Simulation summary

At the r2SCAN level, BaSO4 (Cmcm, orthorhombic) shows a ρ_calc of 3.94 g/cm³, a decomposition energy (negative if stable) of 70 meV atom⁻¹ and an E_coh per atom of 5.08 eV atom⁻¹. Measurements on BaSO4 (Pnma) find a cohesive energy of 2929 kJ/mol (298 K, enthalpy of atomisation at 298.15 K). Measurements on BaSO4 (orthorhombic, Pnma) find a density of 4.5 g/cm³ (298 K).
At the r2SCAN level, Cd3IrO6 (Ia-3, cubic) shows a ρ_calc of 7.86 g/cm³, a decomposition energy (negative if stable) of 52 meV atom⁻¹ and an E_coh per atom of 3.76 eV atom⁻¹.
At the r2SCAN+rVV10 level, ordered GaAs0.8P0.2 (P-4m2, tetragonal) shows a ρ_calc of 5.13 g/cm³, a decomposition energy (negative if stable) of 4 meV atom⁻¹ and an E_coh per atom of 3.55 eV atom⁻¹.
According to r2SCAN, K2Na3B3 (Pmmm, orthorhombic) has a ρ_calc of 1.18 g/cm³, a decomposition energy (negative if stable) of 61 meV atom⁻¹, an E_coh per atom of 2.93 eV atom⁻¹ and a N(EF) of 0.33 per eV per atom.
According to r2SCAN+rVV10, BiOSe2 (P-1, triclinic) (spin-restricted) has a ρ_calc of 6.95 g/cm³ and an E_coh per atom of 3.35 eV atom⁻¹.
At the r2SCAN level, FeNiPd2As2 (P-4m2, tetragonal) shows a ρ_calc of 9.37 g/cm³, a decomposition energy (negative if stable) of 64 meV atom⁻¹, an E_coh per atom of 4.13 eV atom⁻¹ and a N(EF) of 0.28 per eV per atom.
According to r2SCAN, C15 CaIr2 has a ρ_calc of 13.21 g/cm³, an E_coh per atom of 5.97 eV atom⁻¹ and a N(EF) of 0.609 per eV per atom.
At the r2SCAN level, La2Co3 (Cmce) shows a ρ_calc of 7.56 g/cm³, a decomposition energy (negative if stable) of 37 meV atom⁻¹, an E_coh per atom of 4.43 eV atom⁻¹ and a N(EF) of 0.69 per eV per atom.
According to r2SCAN+U+rVV10, MnF6 (P-1, triclinic) has a ρ_calc of 3.35 g/cm³ and a decomposition energy (negative if stable) of 136 meV atom⁻¹.
According to r2SCAN+rVV10, MnCo2As2 (P4mm) has a ρ_calc of 6.94 g/cm³, an E_coh per atom of 4.07 eV atom⁻¹ and a N(EF) of 0.363 per eV per atom.
According to r2SCAN, Nb8V3N12 (P-31m, trigonal) has a ρ_calc of 7.33 g/cm³, a decomposition energy (negative if stable) of 32 meV atom⁻¹, an E_coh per atom of 6.63 eV atom⁻¹ and a N(EF) of 0.27 per eV per atom.
At the r2SCAN level, W5AuBi (P-4m2, tetragonal) shows a ρ_calc of 16.85 g/cm³, a decomposition energy (negative if stable) of 71 meV atom⁻¹, an E_coh per atom of 6.44 eV atom⁻¹ and a N(EF) of 0.44 per eV per atom.
According to r2SCAN, Mg2BeO3 (P-62m, hexagonal) has a ρ_calc of 3.19 g/cm³, a decomposition energy (negative if stable) of 283 meV atom⁻¹ and an E_coh per atom of 5.32 eV atom⁻¹.
According to r2SCAN+U, BaCuFeF6 (P212121, orthorhombic) has a ρ_calc of 4.80 g/cm³ and a decomposition energy (negative if stable) of 72 meV atom⁻¹.
According to r2SCAN, BeAlON (P63mc, hexagonal) has a ρ_calc of 3.55 g/cm³, a decomposition energy (negative if stable) of 145 meV atom⁻¹ and an E_coh per atom of 5.91 eV atom⁻¹.
According to r2SCAN, Ca13Zr6O18 (R-3, rhombohedral) has a ρ_calc of 4.52 g/cm³ and an E_coh per atom of 6.00 eV atom⁻¹.
At the r2SCAN level, AlNbO3 (P-1, triclinic) shows a ρ_calc of 5.19 g/cm³, a decomposition energy (negative if stable) of 89 meV atom⁻¹ and an E_coh per atom of 6.57 eV atom⁻¹.
At the r2SCAN+rVV10 level, NdPd3H4 (P4mm) shows a ρ_calc of 8.61 g/cm³, a decomposition energy (negative if stable) of 114 meV atom⁻¹ and a N(EF) of 0.20 per eV per atom.
At the r2SCAN level, FeRuO4 (P21/c) shows a ρ_calc of 5.91 g/cm³ and an E_coh per atom of 5.05 eV atom⁻¹.
At the r2SCAN level, V2AgAl (P4/nmm, tetragonal) shows a ρ_calc of 6.50 g/cm³, an E_coh per atom of 4.15 eV atom⁻¹ and a N(EF) of 0.31 per eV per atom.
At the r2SCAN+rVV10 level, CsAuBr3 (C2/m, monoclinic) shows a ρ_calc of 5.53 g/cm³, a decomposition energy (negative if stable) of 56 meV atom⁻¹ and an E_coh per atom of 2.78 eV atom⁻¹.
According to r2SCAN+rVV10, chalcopyrite ZnSnN2 has a ρ_calc of 6.59 g/cm³ and an E_coh per atom of 3.83 eV atom⁻¹.
At the r2SCAN level, Li6Ir2O7 (C2/m) shows a ρ_calc of 5.50 g/cm³ and an E_coh per atom of 4.48 eV atom⁻¹.
According to r2SCAN+rVV10, AlTiSe3 (Pnma, orthorhombic) has a ρ_calc of 4.30 g/cm³, a decomposition energy (negative if stable) of 35 meV atom⁻¹, an E_coh per atom of 4.50 eV atom⁻¹ and a N(EF) of 0.16 per eV per atom.
At the r2SCAN+rVV10 level, ScAlZrSe5 (P-1) shows a ρ_calc of 4.54 g/cm³ and an E_coh per atom of 4.86 eV atom⁻¹.
According to r2SCAN+U+rVV10, Ga2TiO4Se (P21/c, monoclinic) has a ρ_calc of 5.14 g/cm³ and a decomposition energy (negative if stable) of 52 meV atom⁻¹.
According to r2SCAN, Ca3Y2Sb4 (P41, tetragonal) has a ρ_calc of 4.82 g/cm³, a decomposition energy (negative if stable) of 27 meV atom⁻¹ and an E_coh per atom of 4.03 eV atom⁻¹.
At the r2SCAN level, SrMgIn2O5 (P21, monoclinic) shows a ρ_calc of 6.14 g/cm³, a decomposition energy (negative if stable) of 71 meV atom⁻¹ and an E_coh per atom of 4.83 eV atom⁻¹.
According to r2SCAN+U+rVV10, Cs2CuFeCl6 (I4/mmm) has a ρ_calc of 3.95 g/cm³ and a decomposition energy (negative if stable) of 32 meV atom⁻¹.
According to r2SCAN+U, Ru2VO4F2 (C2/m, monoclinic) has a ρ_calc of 5.41 g/cm³, a decomposition energy (negative if stable) of 310 meV atom⁻¹ and a N(EF) of 0.56 per eV per atom.
According to r2SCAN+U, CuTaF6 (R-3) has a ρ_calc of 5.22 g/cm³ and a decomposition energy (negative if stable) of 24 meV atom⁻¹.
At the r2SCAN+rVV10 level, YRuVO6 (P-1) shows a ρ_calc of 5.51 g/cm³, a decomposition energy (negative if stable) of 49 meV atom⁻¹, an E_coh per atom of 6.26 eV atom⁻¹ and a N(EF) of 0.15 per eV per atom.